DFT results

| compound | space group | system | functional | calculated direct band gap [eV] |
|---|---|---|---|---|
| ordered Na0.5Li0.5ScS2 | P3m1, no. 156 | -4.5% (0001) biaxial strain, out-of-plane dimension fixed | sX-LDA | 2.936 |
| Zn3SnCd6S2Te8 | P1, no. 1 | - | HSE06 | 1.640 |
| Pb2ZnSSe2 | Cmc21, no. 36 | - | evGW0@r²SCAN | 2.167 |
| BaYLiS3 | P21/m, no. 11 | - | r2SCAN | 2.198 |